CdHgSe₂ in R3m, rhombohedral was studied in r2SCAN, where its formation energy equals -0.51 eV/atom.
Within r2SCAN, ScPt2Ag in I4/mmm is found to have a resistivity times mean free path, ρλ (in the basal plane) of 15.24 10⁻¹⁶ Ω m² and a resistivity times mean free path, ρλ (along c) of 12.69 10⁻¹⁶ Ω m².
Pb₂Se₃TeZn₂ in Cm, monoclinic was studied in PBEsol (remark: doubtful), where its mean electron effective mass equals 0.22 m_e.
Within HSE06, Ag₇Co in Fmmm, orthorhombic is found to have a volume of 17.2 Å³/atom.
Within rVV10, S₂Se₂TiZr in P2/m, monoclinic (remark: doubtful: the cell and its end members may not have kept one structure) is found to have an energy of mixing from ZrTiS4 and ZrTiSe4 in the P2/m structure of 11.17 meV/atom.
Within rVV10, AlB₄W in P6/mmm, hexagonal (remark: doubtful: it includes the strain energy of another functional's geometry) is found to have a formation energy of -0.02 eV/atom.
Within PBEsol, GePb2Si2C4Sn in P1 is found to have a calculated band gap of 0.52 eV.
CuLaSc₂ in P4mm, tetragonal was studied in HSE06, where its formation energy equals -0.07 eV/atom.